Simulation summary

tetragonal lanthanum rhodium tin antimonide La2Rh4Sn3Sb [P-4m2] by DFT-r2SCAN → interband ε2 (3 eV) 9.1, interband ε2 (5 eV) 7.4
triclinic SrCo2As2O8 [P-1] by r2SCAN+U → largest spin moment within a sphere 2.58 μB
rhombohedral Ba-Au compound Ba3Au2 [R-3c] by DFT-r2SCAN → shear modulus 8.8 GPa, Young's modulus 23.1 GPa, Poisson ratio 0.32, density 6.05 g/cm³, hydrostatic bulk modulus 20.9 GPa, universal anisotropy index 0.28
CaAuAl3 [I4mm] by DFT-r2SCAN → resistivity times mean free path along worst axis 13.7 ×10⁻¹⁶ Ω m²
monoclinic Sr-Ni-Ga compound Sr2Ni2Ga3 [C2/m] by DFT-r2SCAN → nearest neighbours (Ni–Ga) 2.42 Å, nearest neighbours (Sr–Ni) 3.00 Å
orthorhombic Yb-Ag-Al compound YbAg3Al2 [Cmmm] by DFT-r2SCAN → volume 19.2 Å³/atom
orthorhombic silver vanadium oxide Ag3VO4 [Pmn21] by DFT-HSE06 → calculated least direct gap 2.26 eV, calculated band gap with spin-orbit coupling 2.23 eV
tetragonal Ti-Ni-Ru compound Ti2NiRu [P4/mmm] by DFT-r2SCAN → plasma frequency 3.49 eV, rms Fermi velocity 3.49 ×10⁵ m/s, resistivity times mean free path 15.3 ×10⁻¹⁶ Ω m², lowest plasma frequency 3.35 eV, highest plasma frequency 3.76 eV, resistivity times mean free path along best axis 14.0 ×10⁻¹⁶ Ω m²